With PBEsol+D3, we obtain for Ge substituting for In in Mg2InPN4 (Pmn21) (1 in 8) a M_tot per cell of 0.926 Bohr magnetons and a maximum site-projected spin moment of 0.281 Bohr magnetons.
With DFT-PBEsol, we obtain for Ge-site Mn in stannite-type Cu2ZnGeTe4 (1 of 4 replaced) (remark: doubtful: the moment doesn't fit the electron count, so bands are partly filled on this k-mesh) a M_tot per cell of 3.426 Bohr magnetons and a maximum site-projected spin moment of 3.749 Bohr magnetons.
With DFT-PBEsol, we obtain for Ga substituting for Ti in TiSnS4 (I-4) (1 in 5) a M_tot per cell of 0.972 Bohr magnetons and a maximum site-projected spin moment of 0.089 Bohr magnetons.
With PBEsol+SOC, we obtain for Cd-site Fe in zinc-blende CdS (No. 216) (1 of 16 replaced) a M_tot per cell of 4.072 Bohr magnetons, a maximum site-projected spin moment of 3.306 Bohr magnetons and a max. abs. orbital moment on a single atom of 0.097 Bohr magnetons.